Simulation summary

Task: estimate the PBEsol on HSE06 geometries result for a nearest-neighbor Cu$_{\mathrm{i}}$–Al$_{\mathrm{Si}}$ pair in alpha-quartz silicon dioxide (charge +1, spin 1/2, about C1 symmetry, nucleus: O with 2 Si at 1.63 to 1.64 Å, 2.62 Å from the atom with the most spin).
Answer: ¹⁷O A$_{iso}$ -14.6 MHz, A$_{dip}$(¹⁷O) (A∥ = A$_{iso}$ + 2A_dip) -4.22 MHz, ¹⁷O NQCC -4.62 MHz and spin density integrated over the atom's Voronoi cell 0.025 electrons